Calculated properties

At the DFT (PBEsol) level, zinc-blende InP in F4̄3m shows a hole conductivity effective mass (directional harmonic mean) of 0.110 m_e. When it is measured, the hole mass is 0.6 m_e (300 K).
According to DFT (PBE), zinc-blende BAs (under an applied pressure of 10 GPa) has a hole conductivity effective mass (directional harmonic mean) of 0.234 m_e.
According to DFT (PBE), zinc-blende GaP in F4̄3m (+1% (001) biaxial strain) has a hole conductivity effective mass (directional harmonic mean) of 0.206 m_e. Measurements on unstrained GaP (F-43m) find a hole mass of 0.67 m_e (300 K).
According to DFT (PBEsol), InNaSe₂ in R3̄m has a hole conductivity effective mass (directional harmonic mean) of 0.576 m_e, a polycrystalline shear modulus in the Voigt-Reuss-Hill approximation of 25.14 GPa, a Hill-averaged Young's modulus of 62.87 GPa, a second-order elastic constant C11 of 88.20 GPa and a second-order elastic constant C12 of 29.81 GPa.
According to DFT (PBEsol), α-B in R3̄m (-3% biaxial strain parallel to (0001), zero out-of-plane strain) has a hole conductivity effective mass (directional harmonic mean) of 0.243 m_e, a strain-induced change in total energy of 27.86 meV atom⁻¹ and a mean in-plane normal stress in the tension-positive convention of -20.57 GPa. When unstrained B (β-rhombohedral, R-3m) is measured, the hole mass is 1.8 m_e.
At the LAK level, ordered Sc₀.₇₅Al₀.₂₅N in I4/mmm (-0.5% (001) biaxial strain) shows a hole conductivity effective mass (directional harmonic mean) of 0.370 m_e.
At the PBEsol+D3(BJ) level, GaBPSb in P3m1 shows a hole conductivity effective mass (directional harmonic mean) of 0.236 m_e.
According to PBE+D3(BJ), wurtzite CdSe in P63mc (-3% biaxial strain in the (0001) plane) has a hole conductivity effective mass (directional harmonic mean) of 0.179 m_e, a strain-induced change in total energy of 13.10 meV atom⁻¹ and a mean in-plane normal stress in the tension-positive convention of -2.456 GPa. Experimentally, unstrained CdSe (P63mc) has a hole mass of 0.6 m_e.
According to PBE+D3(BJ), wurtzite ZnO in P6₃mc (under an applied pressure of 2 GPa) has a hole conductivity effective mass (directional harmonic mean) of 0.445 m_e. As measured, ZnO (P63mc) at ambient pressure has a hole mass of 0.59 m_e (overall value).
At the DFT (PBE) level, rock-salt BaS in Fm-3m (+1% biaxial strain in the (001) plane) shows a hole conductivity effective mass (directional harmonic mean) of 0.588 m_e, a strain-induced change in total energy of 2.043 meV atom⁻¹ and a mean in-plane normal stress in the tension-positive convention of 0.934 GPa.
According to PBE+U, CuYO₂ in R3̄m (using the LaCuO₂ cell parameters) (remark: doubtful) has a hole conductivity effective mass (directional harmonic mean) of 2.551 m_e.
At the DFT (PBEsol) level, α-GeTe (+1% (0001) biaxial strain) (remark: doubtful) shows a hole conductivity effective mass (directional harmonic mean) of 0.147 m_e. Experimentally, GeTe (R3m) has a hole mass of 0.3 m_e (2e+20 carriers per cm³, density-of-states).